DFT results

| compound | symmetry | method | result |
|---|---|---|---|
| Ca3Pd2P3 | Cmcm | r²SCAN | Ca 3d PDOS at EF (states/eV/Ca atom) 0.17; Pd 4d PDOS at EF (states/eV/Pd atom) 0.28; P 3p PDOS at EF (states/eV/P atom) 0.40 |
| NiCoAs₂S₂ | P2₁, No. 4 | r²SCAN | Ni 3d PDOS at EF (states/eV/Ni atom) 0.26; Co 3d PDOS at EF (states/eV/Co atom) 0.31; As 4s PDOS at EF (states/eV/As atom) 0.035; As 4p PDOS at EF (states/eV/As atom) 0.11; S 3p PDOS at EF (states/eV/S atom) 0.16 |
| Sr₂Pd₄InAs₃ | P4̄m2, No. 115 | r²SCAN | Sr 4d PDOS at EF (states/eV/Sr atom) 0.41; Pd 4d PDOS at EF (states/eV/Pd atom) 0.42; In 5s PDOS at EF (states/eV/In atom) 0.099; In 5p PDOS at EF (states/eV/In atom) 0.45; As 4s PDOS at EF (states/eV/As atom) 0.050; As 4p PDOS at EF (states/eV/As atom) 0.61 |
| Ni₂Cu₃Ga | Cmcm, No. 63 | r²SCAN | Ni 3d PDOS at EF (states/eV/Ni atom) 0.57; Cu 3d PDOS at EF (states/eV/Cu atom) 0.14; Ga 4s PDOS at EF (states/eV/Ga atom) 0.044; Ga 4p PDOS at EF (states/eV/Ga atom) 0.34 |
| SrYSi₃ | Cmcm, No. 63 | r²SCAN | Sr 4d PDOS at EF (states/eV/Sr atom) 0.66; Y 4d PDOS at EF (states/eV/Y atom) 0.56; Si 3p PDOS at EF (states/eV/Si atom) 0.28 |
| Sc₄ZrZn | P4/mmm, No. 123 | r²SCAN | Sc 3d PDOS at EF (states/eV/Sc atom) 1.11; Zr 4d PDOS at EF (states/eV/Zr atom) 1.04; Zn 3d PDOS at EF (states/eV/Zn atom) 0.020 |
| Fe₆Pd₁₂N | R3̄m, No. 166 | r²SCAN | Fe 3d PDOS at EF (states/eV/Fe atom) 0.70; Pd 4d PDOS at EF (states/eV/Pd atom) 0.34; N 2p PDOS at EF (states/eV/N atom) 0.24 |
| dhcp Pd | P63/mmc | r²SCAN | Pd 4d PDOS at EF (states/eV/Pd atom) 1.23 |